PdPt4 [Immm] by HSE06, intrinsic part, bands filled at 300 K (remark: without its moments) => spin Hall conductivity (HSE06) 1982 ħ/e S/cm, SHC for spin along the spin-current direction (HSE06) 608 ħ/e S/cm